Calculated properties

| Compound | Case | Functional | Remark | Minimum log10 ratio of the uptake rate on Cu(111) to that on SiO₂ at 150 °C | Minimum log10 ratio of the uptake rate on Cu(111) to that on SiO₂ at 250 °C | Minimum log10 ratio of the uptake rate on Cu(111) to that on SiO₂ at 350 °C | Upper limit of log10 of the uptake rate on Cu(111) over that on SiO₂ at 150 °C | Upper limit of log10 of the uptake rate on Cu(111) over that on SiO₂ at 250 °C | Upper limit of log10 of the uptake rate on Cu(111) over that on SiO₂ at 350 °C |
|---|---|---|---|---|---|---|---|---|---|
| pair of bare Cu(111) and, as its reference, amorphous SiO₂ with 4.1 OH/nm² | initial uptake of methoxo(methyl)bis(methylcyclopentadienyl)hafnium after the inhibitor aniline (100 Pa; a full layer wherever it stays), under 10 Pa of precursor | transition-state theory on optB88-vdW//r²SCAN+rVV10 (no better than guessing on published processes) | r2SCAN+rVV10 missed its lab check on sticking probabilities; first steps on ideal surfaces, not a film's selectivity; one patch of a glass that a learned potential made; the limits are for a further step that takes 1 s or no time; the reference surface relaxed to a lower form; the slab has a lower form; this approach missed its lab check on selectivity; uptake on Cu(111) may be too low | -10.3 | -9.7 | -9.2 | -2.1 | -3.1 | -3.6 |